DFT results

orthorhombic SO2 (Aea2) was studied in r²SCAN+D4, where its net magnetization equals 0.0 Bohr magnetons per atom.
Within r²SCAN+U, α-MnF4 (remark: the magnetic order is undecided) is found to have a net magnetization of 0.0 Bohr magnetons per atom.
Within DFT (r2SCAN), tetragonal Sr2RhO4 (I4/mmm) (remark: the magnetic order is undecided) is found to have a net magnetization of 0.2 Bohr magnetons per atom.
Hf2TiN3 (P63/mmc) was studied in DFT (r2SCAN), where its net magnetization equals 0.0 Bohr magnetons per atom.
Within DFT (r2SCAN), monoclinic Rb2KAlO3 (C2/m) is found to have a net magnetization of 0.0 Bohr magnetons per atom.
Within hybrid DFT (HSE06), tetragonal PtCrO4 (I41md) (remark: the magnetic order is undecided) is found to have a net magnetization of 0.3 Bohr magnetons per atom.
Within DFT (r2SCAN), rhombohedral InAlO2 (R-3m) is found to have a net magnetization of 0.0 Bohr magnetons per atom.
orthorhombic Th4NiGe8 (Pmm2) was studied in DFT (r2SCAN), where its net magnetization equals 0.0 Bohr magnetons per atom.
Tb11Ni4Zn9 (Cmmm) was studied in DFT (r2SCAN) (remark: 4f moments left out), where its net magnetization equals 0.0 Bohr magnetons per atom.
anti-La2O3-type Mg3N2 was studied in DFT (r2SCAN), where its net magnetization equals 0.0 Bohr magnetons per atom.
Within DFT (r2SCAN), monoclinic CoNi3Si4 (P21/m) is found to have a net magnetization of 0.0 Bohr magnetons per atom.
orthorhombic (ClOF2)(PF6) (Pna21) was studied in r²SCAN+rVV10, where its net magnetization equals 0.0 Bohr magnetons per atom.
monoclinic LiSnSe2 (Cm) was studied in r²SCAN+rVV10, where its net magnetization equals 0.0 Bohr magnetons per atom.
Within r²SCAN+rVV10, Pb7Bi4Se13 (C2/m) is found to have a net magnetization of 0.0 Bohr magnetons per atom.
Ti4C3Bi (R-3m) was studied in DFT (r2SCAN) (remark: the magnetic order is undecided), where its net magnetization equals 0.0 Bohr magnetons per atom.
Within DFT (r2SCAN), CaBe2Ge2-type LaNi2As2 is found to have a net magnetization of 0.0 Bohr magnetons per atom.
monoclinic Rb2CrSe3 (C2/c) was studied in DFT (r2SCAN) (remark: the magnetic order is undecided), where its net magnetization equals 0.3 Bohr magnetons per atom.
Within DFT (r2SCAN), tetragonal ThCr4Al8 (I4/mmm) is found to have a net magnetization of 0.0 Bohr magnetons per atom.
tetragonal Co9Ge4B2 (I-42m) was studied in DFT (r2SCAN), where its net magnetization equals 0.5 Bohr magnetons per atom.
rock-salt ScS (Fm-3m) was studied in DFT (r2SCAN), where its net magnetization equals 0.0 Bohr magnetons per atom.
Within DFT (PBEsol), monoclinic Mg2Ni7 (C2/m) (remark: the magnetic order is undecided) is found to have a net magnetization of 0.2 Bohr magnetons per atom.
Within DFT (r2SCAN), orthorhombic SrLaAu3 (Cmcm) is found to have a net magnetization of 0.0 Bohr magnetons per atom.
Within hybrid DFT (HSE06), orthorhombic Ca2BiMnO6 (Cmc21) (remark: the magnetic order is undecided) is found to have a net magnetization of 0.2 Bohr magnetons per atom.
cubic Cu2Te was studied in DFT (r2SCAN), where its net magnetization equals 0.0 Bohr magnetons per atom.
Within DFT (r2SCAN), monoclinic HfZrO4 (P21/c) is found to have a net magnetization of 0.0 Bohr magnetons per atom.
orthorhombic Y5AsSe4 (Immm) was studied in DFT (r2SCAN), where its net magnetization equals 0.0 Bohr magnetons per atom.
Within DFT (r2SCAN), Hf2CS MAX phase is found to have a net magnetization of 0.0 Bohr magnetons per atom.
monoclinic MnWO4 (P2/c) was studied in r²SCAN+U, where its net magnetization equals 0.0 Bohr magnetons per atom.
tetragonal Ca5GeSi2 (I4/mcm) was studied in DFT (r2SCAN), where its net magnetization equals 0.0 Bohr magnetons per atom.
orthorhombic Al5As3S3 (Pmm2) was studied in DFT (r2SCAN), where its net magnetization equals 0.0 Bohr magnetons per atom.
tetragonal FeRh4Ga5 (P4/mmm) was studied in DFT (r2SCAN), where its net magnetization equals 0.0 Bohr magnetons per atom.
orthorhombic Cr2C (Pbcn) was studied in DFT (PBEsol), where its net magnetization equals 0.0 Bohr magnetons per atom.